First-principles data

Within GGA-PBE, Pb2HfTiO6 (Fm-3m) is found to have a heat of formation of -2.44 eV per atom.
InGaBSb3 (P3m1) was studied in GGA-PBEsol, where its heat of formation equals 0.27 eV per atom.